First-principles data

At the r2SCAN level, the (01-12) surface of LiPd2Al3 [P-3m1] shows an E_vac − E_F of 3.96 eV. At the HSE06 level, Ag3ReO4Te [P213] shows a theoretical band gap of 2.09 eV. At the r2SCAN level, the (110) surface of Mg2PdF6 [P42/mnm] shows an adsorption energy of CO calculated with this run's functional of -1.03 eV. According to r2SCAN, the (010) surface of HfZrPd2Au4 [P2/c] has a non-dissociative H2 adsorption energy with the r2SCAN functional of -0.34 eV. According to r2SCAN+rVV10, As4SeS2 [Pnma] has a bulk modulus B_0 of 12 GPa. At the HSE06 level, Ba3SrC6 [Pm] shows a theoretical E_g^dir of 1.71 eV and a theoretical band gap with SOC of 1.43 eV. At the r2SCAN+rVV10 level, vanadium antimonate [C2/c] shows a cell volume per atom of 12.8 A^3/atom. According to r2SCAN+rVV10, BiTaMo2O11 [R3] has a magnetization M of 0.00 Bohr magnetons per atom. According to r2SCAN, SrHf20Se12 [P21/m] has a bulk modulus B_0 of 103 GPa. According to r2SCAN, W8Mo2N11 [Cmmm] has a cell volume per atom of 11.5 A^3/atom. At the r2SCAN+rVV10 level, a neutral vacancy on the Ba sublattice (VBa) in Ba2SrAs4 [Fdd2] shows a total magnetic moment change ΔM upon vacancy formation of 0.00 μB. According to PBEsol, HfGa [Cmcm] has a shear modulus of elasticity of 78 GPa and a Young's modulus E of 195 GPa. At the HSEsol level, lanthanum tantalate [P21] shows a theoretical band gap of 4.94 eV. According to a learned potential, on slabs that it relaxed and DFT didn't, Tl2Ba2Cu3F12 [Pn-3] has a weighted surface energy ⟨γ⟩ from the Wulff construction (slabs optimised with an ML potential, not with DFT) of 0.39 J/m^2, an area fraction of the dominant facet family in the Wulff shape (MLIP-relaxed slabs, no DFT relaxation) of 51 %, a flatness of the equilibrium crystal shape from slabs relaxed with a machine-learning potential rather than DFT of 1, an equilibrium crystal shape (ECS) elongation from MLFF-relaxed slabs without DFT relaxation of 1 and a sphericity Ψ of the Wulff construction from slabs optimized with a machine-learned interatomic potential and not with DFT of 0.94. At the the study of a defect (r2SCAN+rVV10, against HSE06's band edges) level, Ge on As's site in BiAs3O6 [Pc] shows a dopant E_form (mid-gap Fermi level) of 1.39 eV. At the r2SCAN level, Hf4Ti3In2PbB6N2 [P3m1] shows a bulk modulus B_0 of 151 GPa. According to r2SCAN, Li6SrCa3P2N8(12-2) surface [P21/c] has a surface energy γ of 0.79 J/m^2. According to r2SCANh, Ba4Ta6O19 [I23] has a ΔE_f of -3.27 eV/atom. According to r2SCAN+rVV10, CdSb2 [I4122] has a theoretical band gap of 0.18 eV. At the r2SCAN+rVV10 level, AuNb7S16 [P2/c] (remark: the magnetic order is undecided) shows a maximum atomic magnetic moment μ_max of 0.40 μB, a magnetization of 0.00 T, a spin polarization ratio at the Fermi energy (absolute value) of 0.00 % and a lowest energy among non-FM spin configurations, referenced to FM of -2 meV per magnetic atom. According to r2SCAN, NaSr23B8N24 [P4/mmm] has a shear modulus of elasticity of 20 GPa and a Young's modulus E of 54 GPa. According to r2SCAN, ScHf7Au8In8(311) surface [F-43m] has a surface energy γ of 1.70 J/m^2. According to r2SCAN+rVV10, NaGaS2 [C2] has a cell volume per atom of 21.2 A^3/atom. At the r2SCAN level, the (10-11) surface of Ni9Cu3Ge4Si2 [P-62m] (no spin) shows a surface energy γ of 1.48 J/m^2. According to HSE06, wollastonite (CaSiO3) [P-1] has a theoretical E_g^dir of 6.82 eV. According to r2SCAN+rVV10, Ga3Si4S3 [P-3m1] has a mass per unit volume of 3.27 g/cm^3, a decomposition energy ΔE_d (compound minus competing phases) of 29 meV atom⁻¹ and a cohesive energy of 4.19 eV/atom. According to r2SCAN, the (10-12) surface of Ca3Sc2Sn3 [P63/mcm] has an E_vac − E_F of 3.40 eV. At the r2SCAN level, Ca9In3O2 [C2/m] shows a ΔE_f of -1.22 eV/atom. At the r2SCAN level, Sr2ZnScAsO3 [P4/nmm] shows a cell volume per atom of 16.7 A^3/atom. According to r2SCAN, L10 VPt has a mass per unit volume of 14.38 g/cm^3, a decomposition energy ΔE_d (compound minus competing phases) of 41 meV atom⁻¹, a cohesive energy of 5.81 eV/atom and a N(E_F) of 0.64 per eV per atom. At the RPBE level, TaPt8Cu3(001) surface [C2/m] (slab: large) shows an O adsorption energy (RPBE) of 1.75 eV, a DFT-RPBE OH adsorption energy of 0.84 eV and a RPBE adsorption energy of O relative to that of OH of 0.90 eV. At the r2SCAN+rVV10 level, MoGa2 [Fddd] shows a shear modulus of elasticity of 69 GPa and a Young's modulus E of 181 GPa.